When gaseous MnI3⁺ (sextet, rearranged, cation of: manganese triiodide) is calculated with ωB97X-D3(BJ), the shortest Mn-I distance is 2.444 Å.